Simulation summary

H–Si(100)(2×1) with one Si–H bond per dimer atom, band of the Si-H stretch of SiH bonded to three Si (one mode per cell) at the reacting site before the step Si-H* + Si(nPr)(OMe)3 → Si-Si(nPr)(OMe)2* + MeOH, computational cell 1.2 nm² in area by PBEsol -> ν̃_harm 2095 cm^-1